Compound  Case  Theory  C_Q(¹¹B) [MHz]  Voronoi spin population of the atom [electrons]
c-boron nitride  substitutional vanadium on the B site, charge +1, spin 1/2, about D2d symmetry, nucleus: B with 4 N at 1.56 to 1.57 Å, 3.62 Å from the atom with the most spin, mean of 4 alike  HSE06  -0.12  0.000